According to DFT (PBEsol), the L12 scandium trialuminide(111) surface (7.1 Å film) has a density of states within about 0.2 eV of the Fermi energy of 0.569 states/eV per atom.
At the revTPSS level, a freestanding sheet of magnesium calcium zinc chloride (Mg<sub>4</sub>CaZnCl<sub>12</sub>) shows a CBM depth below vacuum of 2.97 eV.